Calculated properties

According to r²SCAN+rVV10, a vacancy of oxygen at the 180-degree domain wall on (100) in polar orthorhombic (Pca21) Hf₀.₅Zr₀.₅O₂ (no sign change of the tetragonal order parameter at the wall, polar sheets in register, layer-by-layer cation order along c, charge 0 defect at (x, y, z) = (0.25, 0.75, 0.25) of the nonpolar parent cell, 3-fold O site, one every 51 Å² of wall, O remains in its metal tetrahedron during wall migration) (remark: not checked against measurements; depends on the cell's width) has a domain-wall motion barrier without the defect, for the same wall area of 0.281 eV.
At the PBEsol on r²SCAN+rVV10 geometries level, W substituting for Ti at the 180° domain wall on (100) in tetragonal BaTiO₃ (a, b lattice-matched to SrTiO₃, defect charge +2 e, position (0.5, 0.5, 0.5) in fractions of the non-polar parent unit cell, 1 defect/65 Å² of domain wall, wall constrained to stay flat while moving) (remark: not checked against measurements) shows a domain-wall motion barrier without the defect, for the same wall area of 0.307 eV.
At the PBEsol on r²SCAN+rVV10 geometries level, an O–H⁺ bonded proton at the (110)-plane 180° domain wall in Pca2₁ orthorhombic Hf₀.₅Zr₀.₅O₂ (with the tetragonal pattern reversed and the polar layers in register, cations ordered in planes that alternate along c, charge +1, defect at (0.25, 0.25, 0.25) of the non-polar parent's cell, 4-fold O site, one defect per 74 Å² of wall, wall moving with oxygen crossing the cation plane) (remark: not checked against measurements; depends on the cell's width) shows a domain-wall motion barrier without the defect, for the same wall area of 0.256 eV.
According to r²SCAN on r²SCAN+rVV10 geometries, a vacancy of O at the 180° domain wall on (11-20) in R3c LiNbO3 (the Y wall, charge +2, defect at (0.875, 0.25, 0.625) of the non-polar parent's rhombohedral cell, one defect per 82 Å² of wall) (remark: not checked against measurements) has a domain-wall motion barrier without the defect, for the same wall area of 0.214 eV.
According to LDA on r²SCAN+rVV10 geometries, Al in place of Hf at the 180° domain wall on (010) in polar orthorhombic (Pca21) HfO2 (with the tetragonal pattern kept and the polar layers in register, charge -1, defect at (0, 0, 0) of the non-polar parent's cell, one defect per 53 Å² of wall, wall moving with oxygen staying in its cation tetrahedron) (remark: not checked against measurements) has a domain-wall motion barrier without the defect, for the same wall area of 0.191 eV.
According to HSE06 on r²SCAN+rVV10 geometries, Li-for-Zn substitution at the (213̄0) 180° domain wall of wurtzite-structure ZnO (IDB*-type boundary kinked every 2½ cells, advancing by displacement of its kinks, defect in the -1 charge state, 89 Å² of wall per defect) (remark: not checked against measurements) has a domain-wall motion barrier without the defect, for the same wall area of 0.486 eV.
At the LDA on r²SCAN+rVV10 geometries level, an O vacancy at the 180° domain wall on (101̄0) in wurtzite ZnO (IDB* zigzag inversion boundary, net charge +2 on the defect, defect density on the wall 1 per 101 Å², wall moving as a whole flat front) (remark: not checked against measurements) shows a domain-wall motion barrier without the defect, for the same wall area of 1.590 eV.
At the HSE06 on r²SCAN+rVV10 geometries level, substitutional Y on the Hf site with a paired O vacancy at the 180° domain boundary on the (010) plane in polar Pca2₁ Hf₀.₅Zr₀.₅O₂ (tetragonal distortion pattern retained, polar layers in registry, alternating cation planes along [001], q = +1, defect pair at fractional coordinates (0, 0, 0) and (0.25, -0.25, 0.25) of the nonpolar parent, 3-coordinate O site, 53 Å² of wall per pair, wall migration without oxygen leaving its cation tetrahedron) (remark: not checked against measurements) shows a domain-wall motion barrier without the defect, for the same wall area of 0.145 eV.
According to HSE06 on r²SCAN+rVV10 geometries, substitutional Y on the Hf site with a paired O vacancy at the 180° domain boundary on the (100) plane in polar Pca2₁ HfO₂ (with the tetragonal pattern reversed and the polar layers in register, charge +1, defect at (0, 0, 0) and (-0.25, -0.25, 0.25) of the non-polar parent's cell, 3-fold O site, one defect per 51 Å² of wall, wall moving with oxygen crossing the cation plane) (remark: not checked against measurements) has a domain-wall motion barrier without the defect, for the same wall area of 0.097 eV.
According to PBEsol on r²SCAN+rVV10 geometries, V_Al–O_N at the 180° (101̄0) DW in w-AlN (IDB* (zigzag) domain wall, total defect charge q = -2, defect at x, y, z = (0.333, 0.667, 0) and (0.333, 0.667, -0.5) in the non-polar parent phase cell, one per 93 Å² of wall area, no bowing or kinks during wall motion) (remark: not checked against measurements) has a domain-wall motion barrier without the defect, for the same wall area of 2.868 eV.
According to r²SCAN on r²SCAN+rVV10 geometries, substitutional Sr_Zr defect at the (010) 180° domain wall of Pca2_1 ZrO₂ (Pbca-type wall (tetragonal X2⁻ mode changes sign, polar layers in register), net charge -2, defect at fractional position (0, 0, 0) of the nonpolar parent, wall area 54 Å² per defect, wall migration by the shift-across path (O crosses the cation plane)) (remark: not checked against measurements) has a domain-wall motion barrier without the defect, for the same wall area of 0.688 eV.
At the LDA on r²SCAN+rVV10 geometries level, an Al vacancy at the 180° domain wall on (213̄0) in wurtzite AlN (IDB*-type boundary kinked every 2½ cells, advancing by displacement of its kinks, defect in the -3 charge state, 82 Å² of wall per defect) (remark: not checked against measurements) shows a domain-wall motion barrier without the defect, for the same wall area of 0.976 eV.
According to HSE06 on r²SCAN+rVV10 geometries, Si-for-Al substitution at the (213̄0) 180° domain wall of wurtzite-structure AlN (IDB* kinked at intervals of 2½ cells, wall step carried by those kinks, -2% equibiaxial strain normal to P, charge +1, areal defect density on the wall of 1 per 81 Å²) (remark: not checked against measurements) has a domain-wall motion barrier without the defect, for the same wall area of 1.235 eV.
According to LDA on r²SCAN+rVV10 geometries, (Mg_Al, V_N) defect pair at the 180° domain wall parallel to (101̄0) in hexagonal wurtzite AlN (IDB* (zigzag) domain wall, total defect charge q = +2, defect at x, y, z = (0.333, 0.667, 0) and (0.333, 0.667, -0.5) in the non-polar parent phase cell, one per 93 Å² of wall area, no bowing or kinks during wall motion) (remark: not checked against measurements) has a domain-wall motion barrier without the defect, for the same wall area of 2.976 eV.
At the PBEsol on r²SCAN+rVV10 geometries level, K in place of Ba at the 180° domain wall on (100) in tetragonal BaTiO3 (with a and b clamped to SrTiO3, charge -1, defect at (0, 0, 0) of the non-polar parent's cell, one defect per 65 Å² of wall, wall moving held flat) (remark: not checked against measurements) shows a domain-wall motion barrier without the defect, for the same wall area of 0.307 eV.
At the HSE06 on r²SCAN+rVV10 geometries level, substitutional Ce_Hf defect at the (100) 180° domain wall of Pca2_1 Hf₀.₅Zr₀.₅O₂ (with the tetragonal pattern reversed and the polar layers in register, cations ordered in planes that alternate along c, charge 0, defect at (0, 0, 0) of the non-polar parent's cell, one defect per 51 Å² of wall, wall moving with oxygen crossing the cation plane) (remark: not checked against measurements) shows a domain-wall motion barrier without the defect, for the same wall area of 0.106 eV.